First-principles data

bcc indium, (1 1 1) face, slab thickness = 7.7 Å / MACE-MPA-0 (machine-learned potential) / γ_surf: 0.37 J m⁻²; vs measured: In (I4/mmm): mean surface energy 0.63 J/m² (generally measured just below melting point)
MnP-type platinum silicide, (1 0 0) face, slab thickness = 5.6 Å / optB88-vdW (remark: doubtful: it includes the strain energy of another functional's geometry) / γ_surf: 1.64 J m⁻²
t-hafnium oxide, (1 0 0) face, slab thickness = 3.5 Å / GGA-PBE (remark: doubtful: it includes the strain energy of another functional's geometry) / γ_surf: 0.83 J m⁻²
ordered Zr0.5Hf0.5O2 in Pmmn, orthorhombic, (0 1 0) face, slab thickness = 7.1 Å / GGA-PBE (remark: doubtful: it includes the strain energy of another functional's geometry) / γ_surf: 0.91 J m⁻²
ordered Ge0.5Si0.5O2 in P21212, orthorhombic, (0 1 0) face, slab thickness = 9.4 Å / r²SCAN (remark: doubtful: it includes the strain energy of another functional's geometry) / γ_surf: 1.36 J m⁻²
Li2AgCd in F-43m, cubic, (1 0 0) face, slab thickness = 11.4 Å / PBE+D3 (remark: doubtful: it includes the strain energy of another functional's geometry) / γ_surf: 1.03 J m⁻²
Ni3Sn in P63/mmc, hexagonal, (0001) face, slab thickness = 4.2 Å / RPBE (remark: doubtful: it includes the strain energy of another functional's geometry) / γ_surf: 1.03 J m⁻²
PdCd3 in Pm-3m, (111) surface, 7.2 Å film / vdW-DF-cx (remark: doubtful: it includes the strain energy of another functional's geometry) / γ_surf: 0.99 J m⁻²
rock salt magnesium sulfide, (0 0 1) face, slab thickness = 7.8 Å / LDA (VWN) (remark: doubtful: it includes the strain energy of another functional's geometry) / γ_surf: 0.62 J m⁻²
trigonal tellurium in P3121, trigonal, (10-11) face, slab thickness = 17.9 Å / PBE+D3(BJ) (remark: doubtful: it includes the strain energy of another functional's geometry) / γ_surf: 0.78 J m⁻²
potassium tetrafluoroaluminate (KAlF4) in I-4m2, tetragonal, (1 0 0) face, slab thickness = 7.3 Å / PBE+D3(BJ) / γ_surf: 0.32 J m⁻²
delta′-dititanium nitride, (1 1 0) face, slab thickness = 5.8 Å / PET-MAD-S 1.6 (machine-learned potential) / γ_surf: 3.09 J m⁻²
ordered PbS0.8Se0.2 in I4/mmm, tetragonal, (1 0 0) face, slab thickness = 6.3 Å / vdW-DF-C09 (remark: doubtful: it includes the strain energy of another functional's geometry) / γ_surf: 0.80 J m⁻²
NbCo6Ge6 in P6/mmm, (10-11) surface, 3.7 Å film / r²SCAN (remark: doubtful: it includes the strain energy of another functional's geometry) / γ_surf: 1.57 J m⁻²
CaCdPb in P-62m, hexagonal, (10-10) face, slab thickness = 13.3 Å / GGA-PBEsol / γ_surf: 0.80 J m⁻²
yttrium tantalate (YTaO4) in P21/c, monoclinic, (0 1 0) face, slab thickness = 9.9 Å / GGA-PBE / γ_surf: 0.89 J m⁻²
Pt3Au2Cu in C2/m, monoclinic, (1 0 0) face, slab thickness = 17.0 Å / MACE-MPA-0 (machine-learned potential) / γ_surf: 1.46 J m⁻²
ordered Sn0.4Ge0.6Se0.4Te0.6 in Cm, monoclinic, (0 1 0) face, slab thickness = 6.3 Å / GGA-PBEsol / γ_surf: 0.39 J m⁻²
ordered ZnS0.5Se0.5 in P63mc, hexagonal, (10-10) face, slab thickness = 16.8 Å / GGA-PBEsol / γ_surf: 0.51 J m⁻²
IrPtSi2 in Pmn21, (100) surface, 3.5 Å film / r²SCAN / γ_surf: 1.54 J m⁻²
monteponite (cadmium oxide), (0 0 1) face, slab thickness = 14.1 Å / PET-OMAD-S (machine-learned potential) / γ_surf: 0.63 J m⁻²; vs measured: CdO (Fm-3m): mean surface energy 0.5 J/m² (rough surface enthalpy from heat of dissolution of powder, heat of solution calorimetry)
ordered Zr0.5Ti0.5O2 in Pmn21, orthorhombic, (1 0 0) face, slab thickness = 5.8 Å / MACE-MPA-0 (machine-learned potential) / γ_surf: 0.37 J m⁻²
TiTaRu2 in Pmma, orthorhombic, (1 0 0) face, slab thickness = 6.7 Å / MACE-MPA-0 (machine-learned potential) / γ_surf: 2.03 J m⁻²
Na2CdSnS4 in I-42m, (001) surface, 9.9 Å film / GGA-PBEsol / γ_surf: 0.81 J m⁻²
gamma-copper(I) iodide, (1 1 0) face, slab thickness = 10.5 Å / PET-OMAD-S (machine-learned potential) / γ_surf: 0.17 J m⁻²
ordered Ga0.5Al0.5Sb in P3m1, trigonal, (11-20) face, slab thickness = 6.6 Å / r²SCAN+rVV10 (remark: doubtful: it includes the strain energy of another functional's geometry) / γ_surf: 0.67 J m⁻²
RuCuBC in Amm2, orthorhombic, (0 1 0) face, slab thickness = 5.3 Å / GGA-PBEsol / γ_surf: 2.01 J m⁻²
Zr2NbC2N in P-3m1, trigonal, (10-10) face, slab thickness = 5.6 Å / GGA-PBEsol / γ_surf: 3.56 J m⁻²
LuSi2 in P6/mmm, (11-20) surface, 10.2 Å film / GGA-PBE / γ_surf: 0.57 J m⁻²
ordered In0.5Al0.5As0.5Sb0.5 in P3m1, trigonal, (11-20) face, slab thickness = 10.8 Å / r²SCAN / γ_surf: 0.53 J m⁻²
orthorhombic NaTaO3 in Pnma, (001) surface, 8.3 Å film / PET-OMAD-S (machine-learned potential) / γ_surf: 1.27 J m⁻²
RuNiSi4 in P4/mmm, tetragonal, (1 0 1) face, slab thickness = 12.8 Å / PET-OMat-S (machine-learned potential) / γ_surf: 1.03 J m⁻²